Computed values

Task: estimate the MS-PBEl result for the (100) facet of tetragonal AsScY in P4/nmm, #129 (slab thickness = 6.1 Å).
Answer: work function 3.30 eV

Q: What does r2SCAN+rVV10 give for substitutional sodium on the calcium site in monoclinic CaLa₂Se₄ in P2/m, #10 (1 out of 4)?
A: The calculated widest gap in the density of states around EF is 1.736 eV and the calculated energy of the lowest unoccupied state relative to the highest occupied state is 0.000 eV.

Q: What does HSE06 give for substitutional molybdenum on the chromium site in cubic AlCrHfRu in F4̄3m, #216 (1 out of 8)?
A: The calculated widest gap in the density of states around EF is 0.261 eV, the calculated energy of the lowest unoccupied state relative to the highest occupied state is 0.261 eV, the total spin magnetic moment of the cell is 24 μ_B and the maximum spin magnetic moment on a single atom is 3.437 μ_B.

Q: What does r2SCAN give for substitutional indium on the gold site in hexagonal AuO₂Pd in P6₃/mmc, #194 (1 out of 8)?
A: The DOS near EF (about ±0.4 eV) is 0.557 states/eV per atom.

Q: What does BEEF-vdW give for the (11-20) surface of In5P3As2 in R-3m (5.8 Å film) (remark: doubtful: it includes the strain energy of another functional's geometry)?
A: The E_surf is 0.52 J m⁻².

Q: What does EAM (force field) give for the (010) surface of MoPt5 in Cmmm (11.8 Å film)?
A: The E_surf is 2.12 J m⁻².

Task: estimate the N12 result for a neutral zinc-on-copper antisite (4-fold site) in cubic Cu₅O₈Zn in F4̄3m, #216 (28-site supercell, all Δμ = 0 relative to the elemental phases) (remark: doubtful: it includes the strain energy of another functional's geometry).
Answer: defect formation enthalpy ΔHf -1.90 eV

Q: What does r2SCAN give for substitutional hafnium on the niobium site (3-fold site) in hexagonal C₂GaNb₃ in P6₃/mmc, #194 (1 out of 24)?
A: The length of lattice vector a is 3.132 angstrom, the c-axis lattice parameter is 18.94 angstrom, the average nearest-neighbor distance at the 3-coordinate dopant site is 2.221 angstrom and the volume change per atom is 0.506 %.

Task: estimate the r2SCAN result for substitutional cadmium on the iron site (next to 8 Fe) in cubic Fe₃Si in Fm3̄m, #225 (1 out of 24).
Answer: DOS near EF (about ±0.4 eV) 0.738 states/eV per atom, spin polarization around the Fermi energy -45.38 % and maximum spin magnetic moment on a single atom 2.737 μ_B

Task: estimate the rev-vdW-DF2 result for the (110) surface of MgW4Ir5 in P4/mmm (3.9 Å film).
Answer: work function 4.86 eV

Task: estimate the PBEsol result for a neutral tin-on-indium antisite in triclinic Br₂I₂In₂Sn in P1̄, #2 (35-site supercell, all Δμ = 0 relative to the elemental phases).
Answer: defect formation enthalpy ΔHf 0.99 eV

Q: What does HSE06 give for the (100) surface of AgAl3 in P4/nmm (8.6 Å film)?
A: The calculated electronic band gap is 0.00 eV.